DFT results

With DFT (LDA), we obtain for Be-substituted wurtzite Al0.75Sc0.25N, 18.8% on cation sites, with 6.25% of N sites vacant to compensate (0 GPa, one Al27Sc12Be9N45 quasirandom supercell, spatially uniform +P to −P switching through P6_3/mmc) (remark: not checked against measurements) a switching barrier of 56.2 meV per formula unit, an energy of the reversed state relative to the start, with the dopants left in place of 7.3 meV per formula unit and a spontaneous polarization (half the charge switched along c) of 88.3 μC/cm².
With DFT-r2SCAN, we obtain for Ce-doped o-HfO2 (Pca2₁) at 6.25% of the cation sites, with the dopants layered in successive adjacent cation planes perpendicular to b (zero stress, Hf30Ce2O64 supercell, lowest-energy unconstrained polarization switching path found for 32 formula units) (remark: not checked against measurements) a switching barrier of 65.0 meV per formula unit.
Calculations on polar orthorhombic (Pca21) Hf0.5Zr0.5O2 with Sn on 6.25% of the cation sites (stress-free, one quasi-random Hf15Zr15Sn2O64 cell, lowest unconstrained path found for polarization reversal in 32 formula units) with r²SCAN+rVV10 (remark: not checked against measurements) yield a switching barrier of 56.4 meV per formula unit.
With DFT-r2SCAN, we obtain for polar orthorhombic (Pca21) Hf0.5Zr0.5O2 with Sc on 6.25% of the cation sites and compensating vacancies on 1.56% of the O sites ((001) film at 0% biaxial strain, one quasi-random Hf15Zr15Sc2O63 cell, lowest unconstrained path found for polarization reversal in 32 formula units) (remark: not checked against measurements; the path passes a structure below both polar states) a switching barrier of 32.5 meV per formula unit.
Calculations on B-substituted wurtzite GaN (8.33% cation-site substitution) ((0001) film under -3% biaxial strain, one quasirandom Ga44B4N48 supercell, lowest of the unconstrained polarization-reversal paths found, 48 f.u. reversed) with DFT (LDA) (remark: not checked against measurements) yield a switching barrier of 134.3 meV per formula unit.
With DFT-r2SCAN, we obtain for polar orthorhombic (Pca21) ZrO2 with Gd on 12.5% of the cation sites and Nb on 12.5% of the cation sites (cell relaxed to zero stress, single Zr24Gd4Nb4O64 SQS, all units switched together via the tetragonal structure) (remark: not checked against measurements) a switching barrier of 16.2 meV per formula unit, an energy of the reversed state relative to the start, with the dopants left in place of -3.8 meV per formula unit and a spontaneous polarization (half the charge switched along c) of 48.2 μC/cm².
Calculations on the polar o-phase of ZrO2 (Pca2₁) ((001) thin film, +3% epitaxial strain, lowest unconstrained path found for ferroelectric switching of 32 f.u.) with DFT-r2SCAN (remark: not checked against measurements; the path passes a structure below both polar states; its saddle is one of uniform reversal) yield a switching barrier of 3.2 meV per formula unit.
With DFT-r2SCAN, we obtain for polar orthorhombic (Pca21) HfO2 with Ga on 12.5% of the cation sites and Nb on 12.5% of the cation sites (stress-free, one quasi-random Hf24Ga4Nb4O64 cell, uniform polarization reversal through the tetragonal structure) (remark: not checked against measurements; the tetragonal structure is distorted) a switching barrier of 13.2 meV per formula unit, an energy of the reversed state relative to the start, with the dopants left in place of -12.4 meV per formula unit and a spontaneous polarization (half the charge switched along c) of 30.5 μC/cm².
Calculations on Ge-doped wurtzite GaN with Ge on 18.8% of cation sites and charge-compensating vacancies on 6.25% of cation sites (0 GPa, one Ga36Ge9N48 quasirandom supercell, spatially uniform +P to −P switching through P6_3/mmc) with DFT-PBEsol (remark: not checked against measurements) yield a switching barrier of 376.1 meV per formula unit, an energy of the reversed state relative to the start, with the dopants left in place of 7.6 meV per formula unit and a spontaneous polarization (half the charge switched along c) of 135.0 μC/cm².
With DFT-r2SCAN, we obtain for Mg-Hf co-doped wurtzite AlN with 12.5% Mg and 12.5% Hf on the cation sites (0 GPa, one Al36Mg6Hf6N48 quasirandom supercell, spatially uniform +P to −P switching through P6_3/mmc) (remark: not checked against measurements) a switching barrier of 125.4 meV per formula unit, an energy of the reversed state relative to the start, with the dopants left in place of -6.3 meV per formula unit and a spontaneous polarization (half the charge switched along c) of 119.0 μC/cm².
Calculations on wurtzite AlN with In on 16.7% of the cation sites ((0001) film at 0% biaxial strain, one quasi-random Al40In8N48 cell, lowest unconstrained path found for polarization reversal in 48 formula units) with HSE06 on r²SCAN+rVV10 geometries (remark: not checked against measurements) yield a switching barrier of 98.9 meV per formula unit.
With r²SCAN+rVV10, we obtain for B-substituted wurtzite AlN (6.25% cation-site substitution) (0 GPa, one Al45B3N48 quasirandom supercell, spatially uniform +P to −P switching through P6_3/mmc) (remark: not checked against measurements) a switching barrier of 264.8 meV per formula unit and an energy of the reversed state relative to the start, with the dopants left in place of 0.0 meV per formula unit.
With DFT-r2SCAN, we obtain for wurtzite Al0.75Sc0.25N with Si on 12.5% of the cation sites and compensating vacancies on 4.17% of the cation sites (stress-free, one quasi-random Al28Sc12Si6N48 cell, uniform polarization reversal through the layered hexagonal structure) (remark: not checked against measurements) a switching barrier of 189.4 meV per formula unit, an energy of the reversed state relative to the start, with the dopants left in place of 23.8 meV per formula unit and a spontaneous polarization (half the charge switched along c) of 115.0 μC/cm².
Calculations on B-substituted wurtzite Al0.75Sc0.25N (8.33% cation-site substitution) ((0001) epitaxial film, biaxial strain of +3%, alloy modelled by one Al32Sc12B4N48 SQS, spatially uniform P reversal passing through hexagonal BN-like layers) with HSE06 on r²SCAN+rVV10 geometries (remark: not checked against measurements) yield a switching barrier of 119.9 meV per formula unit.
Calculations on polar orthorhombic (space group No. 29) ZrO2 with Al on 6.25% of cation sites, compensating V_O on 1.56% and uncompensated V_O on 1.56% of O sites (zero stress, single Zr30Al2O62 SQS, homogeneous polarization switching via Pbcm, O ions crossing the cation planes) with DFT (LDA) (remark: not checked against measurements) yield a switching barrier of 123.4 meV per formula unit, an energy of the reversed state relative to the start, with the dopants left in place of 35.1 meV per formula unit and a spontaneous polarization (half the charge switched along c) of 70.3 μC/cm².
Calculations on wurtzite Al0.67Sc0.33N with La on 8.33% of the cation sites ((0001) film at +2% biaxial strain, one quasi-random Al28Sc16La4N48 cell, uniform polarization reversal through the layered hexagonal structure) with DFT (LDA) (remark: not checked against measurements) yield a switching barrier of 155.6 meV per formula unit, an energy of the reversed state relative to the start, with the dopants left in place of 12.2 meV per formula unit and a spontaneous polarization (half the charge switched along c) of 89.0 μC/cm².
Calculations on polar orthorhombic (Pca21) Hf0.5Zr0.5O2 with Ga on 12.5% of the cation sites and compensating vacancies on 3.12% of the O sites (stress-free, one quasi-random Hf14Zr14Ga4O62 cell, uniform polarization reversal with oxygen crossing the cation planes, through Pbcm) with DFT-PBEsol (remark: not checked against measurements; includes an atom's hop to another site) yield a switching barrier of 137.8 meV per formula unit, an energy of the reversed state relative to the start, with the dopants left in place of 16.1 meV per formula unit and a spontaneous polarization (half the charge switched along c) of 75.5 μC/cm².
Calculations on polar orthorhombic (Pca21) HfO2 ((001) film at -3% biaxial strain, uniform polarization reversal through the tetragonal structure) with HSE06 on r²SCAN+rVV10 geometries (remark: not checked against measurements) yield a switching barrier of 82.9 meV per formula unit.
Calculations on polar orthorhombic (Pca21) Hf0.5Zr0.5O2 (stress-free, one quasi-random Hf16Zr16O64 cell, uniform polarization reversal through the tetragonal structure) with HSE06 on r²SCAN+rVV10 geometries (remark: not checked against measurements) yield a switching barrier of 59.4 meV per formula unit.
With r²SCAN+rVV10, we obtain for polar orthorhombic (space group No. 29) ZrO2 with Ca on 3.12% of cation sites, compensating V_O on 1.56% and uncompensated V_O on 1.56% of O sites (zero stress, single Zr31CaO62 SQS, homogeneous polarization switching via Pbcm, O ions crossing the cation planes) (remark: not checked against measurements) a switching barrier of 127.2 meV per formula unit, an energy of the reversed state relative to the start, with the dopants left in place of 8.1 meV per formula unit and a spontaneous polarization (half the charge switched along c) of 65.5 μC/cm².
Calculations on wurtzite AlN with Ca on 12.5% of the cation sites and Hf on 12.5% of the cation sites (stress-free, one quasi-random Al36Ca6Hf6N48 cell, uniform polarization reversal through the layered hexagonal structure) with HSE06 on r²SCAN+rVV10 geometries (remark: not checked against measurements) yield a switching barrier of 164.9 meV per formula unit.
With DFT (LDA), we obtain for B-substituted wurtzite AlN (16.7% cation-site substitution) ((0001) film under +1% biaxial strain, one quasirandom Al40B8N48 supercell, lowest of the unconstrained polarization-reversal paths found, 48 f.u. reversed) (remark: not checked against measurements) a switching barrier of 81.6 meV per formula unit.
With DFT (LDA), we obtain for polar orthorhombic (Pca21) ZrO2 with Gd on 6.25% of the cation sites and compensating vacancies on 1.56% of the O sites ((111) film with ε_xx = ε_yy = +2% in the film plane, one Zr30Gd2O63 SQS supercell, all polar units switched together via the tetragonal phase) (remark: not checked against measurements; the tetragonal structure is distorted) a switching barrier of 15.6 meV per formula unit, an energy of the reversed state relative to the start, with the dopants left in place of 8.5 meV per formula unit and a spontaneous polarization (half the charge switched along c) of 43.2 μC/cm².
With HSE06 on r²SCAN+rVV10 geometries, we obtain for polar orthorhombic (Pca21) Hf0.5Zr0.5O2 with Mg on 3.12% of the cation sites and compensating vacancies on 1.56% of the O sites ((001) film, -1% biaxial strain, Zr16Hf15MgO63 SQS cell, homogeneous polarization switching with polar and spacer layers interchanged) (remark: not checked against measurements) a switching barrier of 55.5 meV per formula unit.